{"compound": "geikielite (MgTiO3)", "space_group": "R-3", "method": "HSE06 hybrid DFT", "calculated minimum vertical band gap [eV]": 5.365, "experiment": "band gap 3.7 eV (298 K)"}
{"compound": "NaCaAsO4", "space_group": "I-4, #82", "method": "HSE06 hybrid DFT", "calculated minimum vertical band gap [eV]": 5.806}
{"compound": "CuAu-ordered GaAlN2", "space_group": "P-4m2", "system": "+1.12% shear strain between [100] and [001]", "method": "HSE06 hybrid DFT", "calculated minimum vertical band gap [eV]": 4.169}
{"compound": "Ga2AlPSb2", "space_group": "Imm2", "method": "PBEsol+D3(BJ)", "calculated minimum vertical band gap [eV]": 0.204}
{"compound": "wurtzite MgSe", "space_group": "P63mc", "system": "+1.5% biaxial strain in the (11-20) plane, other dimensions held", "method": "HSE06 hybrid DFT", "calculated minimum vertical band gap [eV]": 3.527, "experiment": "unstrained MgSe (zinc blende, F-43m): band gap 4.05 eV (300 K)"}
{"compound": "HfNb2O7", "space_group": "Pa-3, #205", "system": "at the lattice parameters of HfV2O7", "method": "DFT (PBEsol)", "calculated minimum vertical band gap [eV]": 3.954}
{"compound": "Au2InGaTe4", "space_group": "I-4, #82", "system": "8 GPa", "method": "HSEsol", "calculated minimum vertical band gap [eV]": 0.645}
{"compound": "Rb3NaAuICl2", "space_group": "Pm, #6", "system": "applied [100]–[010] shear of +2.25%", "method": "HSE06 hybrid DFT", "calculated minimum vertical band gap [eV]": 3.834, "elastic strain energy [meV per atom]": 0.017, "shear stress τ [GPa]": 0.034}
{"compound": "half-Heusler TaIrGe", "system": "-1% (110) biaxial strain", "method": "HISS", "calculated minimum vertical band gap [eV]": 2.858}
{"compound": "BaPdO3", "space_group": "P6_3/mmc, #194", "method": "PBE0", "calculated minimum vertical band gap [eV]": 4.172}
{"compound": "Cu2HgSiSeTe3", "space_group": "Cm", "system": "-3.6% uniaxial strain along [100]", "method": "HSE06 hybrid DFT", "calculated minimum vertical band gap [eV]": 0.882, "elastic strain energy [meV per atom]": 7.536, "uniaxial stress (tension positive) [GPa]": -2.360}
{"compound": "HgO", "space_group": "P3221", "system": "+2.4% uniaxial strain along [0001], other dimensions held", "method": "rVV10", "remark": "doubtful: two programs disagree under rVV10", "calculated minimum vertical band gap [eV]": 1.269}
{"compound": "Ag2CdZrS4", "space_group": "I-42m, #121", "system": "-0.5% (100) biaxial strain", "method": "DD-r2SCANH", "calculated minimum vertical band gap [eV]": 2.912}
{"compound": "MgAg2SnSe4", "space_group": "P-42m, #111", "system": "uniaxial strain ∥ [001]: -3%", "method": "HSE06 hybrid DFT", "calculated minimum vertical band gap [eV]": 0.969, "elastic strain energy [meV per atom]": 2.134, "uniaxial stress (tension positive) [GPa]": -0.795}
{"compound": "Cs2NaInBr4", "space_group": "P2/m, #10", "method": "rSCAN", "calculated minimum vertical band gap [eV]": 3.248}
{"compound": "Pb2Ge2STe3", "space_group": "R3m", "system": "+1.2% biaxial strain in the (0001) plane", "method": "RS-DDH", "calculated minimum vertical band gap [eV]": 1.015}